Calculations on Al on La's site next to a vacancy of La in hexagonal La2O3 (space group P-3m1) (charge -3, atom: Al with 4 O at 1.78 to 1.83 Å, part of the defect) with r2SCAN ΔSCF (remark: such values missed their lab check, which had only other elements) yield an Al 2p core-level binding energy shift relative to substitutional Al on the La site in charge state 0 of -0.46 eV, an Al 2p initial-state CLS vs. Al_La (q = 0) of -0.46 eV and a final-state contribution to the Al 2p core-level shift relative to Al on the La site in charge state 0 of 0.00 eV. With r2SCAN ΔSCF on HSE06 geometries, we obtain for an Al atom (bonded to 4 O at 1.73 to 1.85 Å; 2.1 Å from the defect's centre; 5.1 Å into the amorphous Al2O3 from the interface) at an O vacancy (charge +2; 5.2 Å into the amorphous Al2O3 from the interface) in a stack of Al$_2$O$_3$ on In$_3$GaZn$_2$O$_8$ (both amorphous) (remark: atoms' shifts narrowly missed their lab check; one small model of the interface; includes a wider rearrangement of the stack; the frozen core made Al's shifts 12% off in test molecules; not converged with the cell's size) a ΔE$_B$(Al 2p) referenced to the average line position inside the a-Al$_2$O$_3$ layer without the defect of 0.62 eV. Calculations on an Al atom (bonded to 1 O at 1.93 Å and 7 Ti at 2.74 to 3.10 Å; 3.1 Å from the defect's centre; in the electrode's outer plane) at a Ti vacancy (in the electrode's outer plane) in a stack of amorphous HfO$_2$ layer between (001)-oriented Ti$_3$AlC electrodes with r2SCAN ΔSCF (remark: atoms' shifts narrowly missed their lab check; one small model of the interface; the stack's own moments are left out; the frozen core made Al's shifts 12% off in test molecules) yield an Al 2p BE shift vs. the mean BE inside the defect-free electrode of 0.31 eV. With HSE06 ΔSCF, we obtain for an Al atom (bonded to 4 O at 1.76 to 1.80 Å; 2.5 Å from the defect's centre; 1.6 Å into the amorphous Al2O3 from the interface at the N face (000-1) of GaN) at an N vacancy (charge +1; 0.9 Å into the GaN from the interface at the N face (000-1) of GaN) in a stack of Al$_2$O$_3$ film on the GaN(0001) substrate (remark: atoms' shifts narrowly missed their lab check; one small model of the interface; the glass has partly ordered; the frozen core made Al's shifts 12% off in test molecules) a ΔE$_B$(Al 2p) referenced to the average line position inside the a-Al$_2$O$_3$ layer without the defect of 0.92 eV. Calculations on an Al atom (bonded to 3 O at 1.74 to 1.81 Å and 1 Al at 2.69 Å; 1.5 Å from the defect's centre; 0.9 Å into the amorphous Al2O3 from the interface) at an O vacancy (charge 0; 1.9 Å into the amorphous Al2O3 from the interface) in a stack of amorphous Al2O3 on bixbyite In2O3(001) with HSE06 ΔSCF (remark: atoms' shifts narrowly missed their lab check; one small model of the interface; the frozen core made Al's shifts 12% off in test molecules) yield a ΔE$_B$(Al 2p) referenced to the average line position inside the a-Al$_2$O$_3$ layer without the defect of -1.95 eV. With HSE06 ΔSCF, we obtain for an Al atom (bonded to 4 O at 1.77 to 1.88 Å; 2.0 Å from the defect's centre; 2.8 Å into the amorphous Al2O3 from the interface at the Ga face (0001) of Al0.25Ga0.75N) at an O vacancy (charge +1; spin moment 1 μB; 3.0 Å into the amorphous Al2O3 from the interface at the Ga face (0001) of Al0.25Ga0.75N) in a stack of Al$_2$O$_3$ film on the Al$_{0.25}$Ga$_{0.75}$N(0001) substrate (remark: atoms' shifts narrowly missed their lab check; one small model of the interface; the glass has partly ordered; the mean of any spin-split line; the frozen core made Al's shifts 12% off in test molecules) an Al 2p binding energy shift with respect to the same atom without the defect of 0.13 eV. With HSE06 ΔSCF, we obtain for an Al atom (bonded to 5 O at 1.77 to 1.94 Å; 2.3 Å from the defect's centre; 2.1 Å into the amorphous Al2O3 from the interface) at interstitial H (charge +1; 1.9 Å into the amorphous Al2O3 from the interface) in a stack of amorphous HfO2 on amorphous Al2O3 (remark: atoms' shifts narrowly missed their lab check; one small model of the interface; the frozen core made Al's shifts 12% off in test molecules) a ΔE$_B$(Al 2p) referenced to the average line position inside the a-Al$_2$O$_3$ layer without the defect of 0.92 eV. With PBEsol ΔSCF on HSE06 geometries, we obtain for an Al atom (bonded to 3 N at 1.85 Å; 2.1 Å from the defect's centre; 1.4 Å into the Al0.25Ga0.75N from the interface at the Ga face (0001) of GaN) at an N vacancy (charge +1; 3.5 Å into the Al0.25Ga0.75N from the interface at the Ga face (0001) of GaN) in a stack of epitaxial Al$_{0.25}$Ga$_{0.75}$N on GaN(0001) with no misfit strain relaxation (remark: atoms' shifts narrowly missed their lab check; one small model of the interface; the alloy is an ordered stand-in; the frozen core made Al's shifts 12% off in test molecules) an Al 2p binding energy shift referenced to the average in the interior of defect-free Al$_{0.25}$Ga$_{0.75}$N of 0.81 eV, an Al 2p initial-state shift with respect to the average binding energy in the interior of the Al$_{0.25}$Ga$_{0.75}$N without the defect of 1.15 eV and a final-state shift ΔE$_{fin}$(Al 2p) relative to the defect-free Al$_{0.25}$Ga$_{0.75}$N interior mean of -0.34 eV. With HSE06 ΔSCF on r2SCAN geometries, we obtain for the O$_{N}$–Al$_{Si}$ center in sinoite (disilicon dinitride oxide) (charge 0, atom: Al with 2 O at 1.69 to 1.88 Å and 2 N at 1.80 to 1.81 Å, part of the defect) (remark: such values missed their lab check, which had only other elements) an Al 2p core-level binding energy shift relative to substitutional Al on the Si site in charge state -1 of 1.59 eV. With HSE06 ΔSCF on r2SCAN geometries, we obtain for the point defect C$_{O}$ in corundum (alumina) (charge +4, atom: Al with 5 O at 1.73 to 2.26 Å and 1 C at 2.16 Å, 2.1 Å from the defect) (remark: such values missed their lab check, which had only other elements; metastable, as the same atoms form a lower defect) a binding-energy shift of the Al 2p photoemission peak from its position in the defect-free material of 2.09 eV. With HSE06 ΔSCF, we obtain for an Al atom (bonded to 4 O at 1.71 to 1.78 Å; 3.0 Å from the defect's centre; 5.8 Å into the amorphous Al2O3 from the interface at the Si face (0001) of 4H-SiC) at an O vacancy (charge +2; 2.9 Å into the amorphous Al2O3 from the interface at the Si face (0001) of 4H-SiC) in a stack of Al2O3 on 4H-SiC(0001) (remark: atoms' shifts narrowly missed their lab check; one small model of the interface; includes a wider rearrangement of the stack; atoms move off their sites; the frozen core made Al's shifts 12% off in test molecules) an Al 2p binding energy shift with respect to the same atom without the defect of 0.26 eV. Calculations on the C$_{N}$–C$_{N}$ center in aluminum nitride (charge 0, atom: Al with 2 N at 1.85 Å and 2 C at 1.94 to 1.97 Å, 1.9 Å from the defect) with HSE06 ΔSCF on r2SCAN geometries (remark: such values missed their lab check, which had only other elements) yield a binding-energy shift of the Al 2p photoemission peak from its position in the defect-free material of -0.47 eV.